ordered Mg₀.₅Zn₀.₅O in P4/nmm by r2SCAN → shear modulus 101 GPa, Young's modulus 255 GPa
LaSn₆Ru₃IrTe₆ in R3̄ by r2SCAN → shear modulus 57 GPa, Young's modulus 140 GPa
Sr4Hf2Ta9Fe10Sb11S4 in I-4m2 by r2SCAN → shear modulus 68 GPa, Young's modulus 171 GPa
HfTiGeO₆ in P2₁/c by r2SCAN → shear modulus 98 GPa, Young's modulus 257 GPa
YbB in Cmcm by r2SCAN+D4 → shear modulus 44 GPa, Young's modulus 105 GPa
ScFeCo₄Al₂ in I4₁/amd by PBEsol → shear modulus 87 GPa, Young's modulus 225 GPa
ordered NaTa₀.₅Nb₀.₅O₂ in P3̄m1 by r2SCAN → shear modulus 116 GPa, Young's modulus 282 GPa
W₂AlB₂ in P4/mbm by r2SCAN+rVV10 → shear modulus 178 GPa, Young's modulus 448 GPa
SrPbNdCoTi2O9 in P3c1 by r2SCAN+rVV10 → shear modulus 97 GPa, Young's modulus 250 GPa
PbGa₄Ge₃Sb₄O₂₄ in Pmm2 by r2SCAN → shear modulus 110 GPa, Young's modulus 281 GPa
Cu7Ag in Pmmm by r2SCAN → shear modulus 46 GPa, Young's modulus 126 GPa
Li₂PbNiO₄ in P2/c by r2SCAN+U → shear modulus 48 GPa, Young's modulus 125 GPa
AlHf₆N₄ in R3̄m by PBEsol → shear modulus 118 GPa, Young's modulus 296 GPa
LaCdPO in P4/nmm by r2SCAN → shear modulus 37 GPa, Young's modulus 96 GPa
NiMn2GeO6 in R3 by r2SCAN+U → shear modulus 87 GPa, Young's modulus 227 GPa
RbK₂AgAl₄O₈ in P2₁2₁2₁ by r2SCAN+rVV10 → shear modulus 41 GPa, Young's modulus 107 GPa